Q: What does r2SCAN+U give for KCoRhF₆ in P312?
A: The saturation magnetisation μ_0M_s is 0.25 T.

Q: What does DFT (r2SCAN) give for V₁₂Fe₃Ni in Pmmm?
A: The saturation magnetisation μ_0M_s is 0.032 T and the degree of spin polarisation at the Fermi energy is -12 %.

Task: estimate the r2SCAN+U result for Ba₂CaCuGa₂F₁₄ in C2/c.
Answer: saturation magnetisation μ_0M_s 0.043 T

Q: What does DFT (r2SCAN) give for FeRhPd₆ in P4/mmm?
A: The saturation magnetisation μ_0M_s is 0.67 T and the degree of spin polarisation at the Fermi energy is -70 %.

Q: What does DFT (r2SCAN) give for Sc₁₃Ag₂ in P1̄?
A: The saturation magnetisation μ_0M_s is 0.22 T and the degree of spin polarisation at the Fermi energy is -8 %.

Q: What does r2SCAN+rVV10 give for Rb2CePuS4 in P2/m?
A: The saturation magnetisation μ_0M_s is 0.20 T.

Task: estimate the r2SCAN+rVV10 result for BaVTe3 in Cmc21.
Answer: saturation magnetisation μ_0M_s 0.079 T and degree of spin polarisation at the Fermi energy 67 %

Q: What does r2SCAN+rVV10 give for Ba₂MnUTe₅ in Cmc2₁?
A: The saturation magnetisation μ_0M_s is 0.25 T.

Q: What does r2SCAN+U give for Ca₃Cu₂V₃O₁₂ in I4₁/acd?
A: The saturation magnetisation μ_0M_s is 0.049 T and the degree of spin polarisation at the Fermi energy is -100 %.

Q: What does DFT (r2SCAN) give for Ba₆MgCu₂ in Immm?
A: The saturation magnetisation μ_0M_s is 0.007 T and the degree of spin polarisation at the Fermi energy is -17 %.

Task: estimate the DFT (r2SCAN) result for SrRhO₃ in I4/mcm.
Answer: saturation magnetisation μ_0M_s 0.20 T and degree of spin polarisation at the Fermi energy -94 %

Q: What does DFT (r2SCAN) give for YbNb(BO₃)₂ in R3̄?
A: The saturation magnetisation μ_0M_s is 0.11 T and the degree of spin polarisation at the Fermi energy is 100 %.

Q: What does DFT (r2SCAN) give for Rh₃IrZn in C2/m?
A: The saturation magnetisation μ_0M_s is 0.020 T and the degree of spin polarisation at the Fermi energy is -4 %.

Task: estimate the DFT (r2SCAN) result for Ti₂Fe₃Pt₄ in C2/m.
Answer: saturation magnetisation μ_0M_s 0.78 T and degree of spin polarisation at the Fermi energy -22 %

Q: What does DFT (r2SCAN) give for LiCuNpO₄ in Imma?
A: The saturation magnetisation μ_0M_s is 0.13 T and the degree of spin polarisation at the Fermi energy is 91 %.

Task: estimate the DFT (r2SCAN) result for RbNpF₆ in R3̄.
Answer: saturation magnetisation μ_0M_s 0.17 T